Calculated properties

Within r²SCAN+rVV10, monoclinic ZrO2 (P21/c) alloyed with Ge and Sn at 3.12% and 3.12% of the metal sites, respectively (fully relaxed Zr30GeSnO64 supercell, one special quasi-random structure) is found to have a density (ρ) of 5.855 g/cm³ and an effective infrared-active mode frequency of 346 cm⁻¹. Antisite disorder in CoSi2 (Fm-3m) (long-range order parameter 0.50, where 1 is ordered and 0 random, begun with parallel moments) was studied in PBEsol (remark: the lattice partly rebuilt itself on relaxing; a cell changed shape, which a film might not allow; not fully relaxed), where its D_calc equals 4.86 g/cm³ and its ΔV/V0 vs. the defect-free crystal with equal site count (uncertainty ≥ 0.5 percentage points) equals 4.8 %. Randomly placed Mo atoms on Ta sites in Ta (Im-3m) (6.0 per 100 lattice sites) was studied in PBEsol, where its D_calc equals 16.8 g/cm³ and its ΔV/V0 vs. the defect-free crystal with equal site count (uncertainty ≥ 0.5 percentage points) equals -0.9 %. Within r²SCAN+rVV10, vacancy-compensated N-doped HfO2 (monoclinic, P21/c) with 3.12% N on anion sites and 1.56% vacancies on O sites (epitaxially constrained to the polar phase's -2% biaxially strained (001) plane, in its own most stable orientation, Hf32O61N2 cell) is found to have a density (ρ) of 10.447 g/cm³ and an effective infrared-active mode frequency of 367 cm⁻¹. Within PBEsol, randomly placed Sb atoms on Si sites in NiSi (Pnma) (12.0 per 100 lattice sites, or 24% of the Si sites) (remark: a cell changed shape, which a film might not allow) is found to have a D_calc of 6.90 g/cm³ and a ΔV/V0 vs. the defect-free crystal with equal site count (uncertainty ≥ 0.5 percentage points) of 11.1 %. Within PBEsol, randomly distributed Cl_Ni substitutional defects in nickel monoaluminide (NiAl) (Pm-3m, cubic) (Ni-site fraction 12%, overall site fraction 6.1/100) (remark: many defects may have changed form on relaxing) is found to have a D_calc of 5.50 g/cm³ and a ΔV/V0 vs. the defect-free crystal with equal site count (uncertainty ≥ 0.5 percentage points) of 7.1 %. Within r²SCAN+rVV10, barium and tantalum co-doped tetragonal-phase HfO2 (P42/nmc), at 6.25% and 12.5% of cation sites, respectively (fully relaxed Hf26Ta4Ba2O64 supercell, one special quasi-random structure) (remark: the tetragonal cell is distorted, and is tetragonal only on average) is found to have a density (ρ) of 10.119 g/cm³ and an effective infrared-active mode frequency of 244 cm⁻¹. Within rev-vdW-DF2, solid Ta(C15H28N3)2(C3H9NSi)(NMe2) (C15H28N3 has SMILES CN(C)C(=NC1CCCCC1)[N-]C1CCCCC1, C3H9NSi has SMILES C[Si](C)(C)[N-2]) (P21/c molecular crystal with 4 formula units in the primitive unit cell) is found to have a D_calc of 1.384 g/cm³ and a unit-cell length along the unique axis of 23.746 Å.